DFT results

compound	symmetry	functional	remark	enthalpy of mixing ΔH_mix from the C2/m end members LaSe2 and YSe2 [meV/atom]
LaY3Se8 (lanthanum yttrium selenide)	Cm	r²SCAN	doubtful: the cell and its end members may not have kept one structure	8.934